Computed values

a free-standing (011) film of 8 cation layers cut from monoclinic (P21/c) Hf0.5Zr0.5O2, Hf and Zr in alternate planes, at +3% biaxial strain, bare / r²SCAN+rVV10 (remark: this method missed its lab check) / expansion (+) or contraction (−) of the 1–2 cation layer spacing relative to bulk (numbering starts at the face with the higher vacuum level): -21.3 % / expansion (+) or contraction (−) of the 2–3 cation layer spacing relative to bulk (numbering starts at the face with the higher vacuum level): 7.9 % / expansion (+) or contraction (−) of the 3–4 cation layer spacing relative to bulk (numbering starts at the face with the higher vacuum level): -4.8 % / expansion (+) or contraction (−) of the 4–5 cation layer spacing relative to bulk (numbering starts at the face with the higher vacuum level): 2.6 % / expansion (+) or contraction (−) of the 5–6 cation layer spacing relative to bulk (numbering starts at the face with the higher vacuum level): -4.8 % / expansion (+) or contraction (−) of the 6–7 cation layer spacing relative to bulk (numbering starts at the face with the higher vacuum level): 8.5 %
substrate-free ZrO₂ film 7 cation layers thick, cut parallel to the (210) plane of the antipolar Pbca crystal, Miller indices referred to a 10.1 × 5.3 × 5.1 Å cell, clean surface / r²SCAN+rVV10 (remark: this method missed its lab check) / expansion (+) or contraction (−) of the 1–2 cation layer spacing relative to bulk (numbering starts at the face with the higher vacuum level): -11.2 % / expansion (+) or contraction (−) of the 2–3 cation layer spacing relative to bulk (numbering starts at the face with the higher vacuum level): 7.2 % / expansion (+) or contraction (−) of the 3–4 cation layer spacing relative to bulk (numbering starts at the face with the higher vacuum level): -1.0 % / expansion (+) or contraction (−) of the 4–5 cation layer spacing relative to bulk (numbering starts at the face with the higher vacuum level): -2.7 % / expansion (+) or contraction (−) of the 5–6 cation layer spacing relative to bulk (numbering starts at the face with the higher vacuum level): 7.5 % / expansion (+) or contraction (−) of the 6–7 cation layer spacing relative to bulk (numbering starts at the face with the higher vacuum level): -17.1 %
a free-standing (011) film of 5 cation layers cut from polar orthorhombic (Pmn21) HfO2, indexed on a 3.4 × 5.1 × 3.8 Å cell, with 1 × (F⁻ added on the positive face and O replaced by F on the negative face) per 43 Å² cell / r²SCAN+rVV10 (remark: not checked against measurements; it may have no barrier to the lower form; only metastable) / percentage change from bulk in the separation of cation layers 1 and 2 (labelled from the positively polarised face): -1.2 % / percentage change from bulk in the separation of cation layers 2 and 3 (labelled from the positively polarised face): -0.2 % / percentage change from bulk in the separation of cation layers 3 and 4 (labelled from the positively polarised face): 0.0 % / percentage change from bulk in the separation of cation layers 4 and 5 (labelled from the positively polarised face): 0.0 %